Computed values

Crystal; System; Functional; Remark; ΔE per molecule added, θ = 0 → 0.7 nm⁻² [eV]; ΔE per molecule added, θ = 0.7 → 1.3 nm⁻² [eV]; ΔE per molecule added, θ = 1.3 → 2 nm⁻² [eV]
bare Cu(111) slab; inhibitor layer of 1,3-diisopropylimidazol-2-ylidene (bound by IiPr → IiPr*), 1.48 nm² supercell; rev-vdW-DF2//r2SCAN+rVV10; r2SCAN+rVV10 missed its lab check on layers' densities and losses; -1.96; -1.83; -0.38